Calculated properties

formula	symmetry	method	result
K₂W(O₂)₄	R3̄c, rhombohedral	r2SCAN	in-plane (ab) electron effective mass 24 mₑ; electron effective mass along [001] 43 mₑ
Mg2NbVO6	R3	r2SCAN+U	in-plane (ab) electron effective mass 10 mₑ; electron effective mass along [001] 6.5 mₑ
PmSc(BO₃)₂	R3̄, rhombohedral	r2SCAN	in-plane (ab) electron effective mass 1.7 mₑ; electron effective mass along [001] 1.6 mₑ
BaCrO4	Cmcm	r2SCAN	electron effective mass along [001] 1.6 mₑ; me*[100] 1.7 mₑ; electron mass parallel to the b-axis 1.8 mₑ
Ba3AlBi3	Cmce	r2SCAN+rVV10	electron effective mass along [001] 0.42 mₑ; me*[100] 0.63 mₑ; electron mass parallel to the b-axis 0.64 mₑ
BaSrCu2O4	Amm2	r2SCAN	me*[100] 0.91 mₑ
K2SnCl4F2	C2/m	r2SCAN+rVV10	electron mass parallel to the b-axis 0.55 mₑ; out-of-plane (⊥ ab) electron effective mass m* 0.67 mₑ; me*[100] 1.3 mₑ
MnAlW2O8	Pc	r2SCAN+U	electron effective mass at 14° from c* 4.5 mₑ; electron mass parallel to the b-axis 5.0 mₑ; electron effective mass along a direction 14° from [100] 7.0 mₑ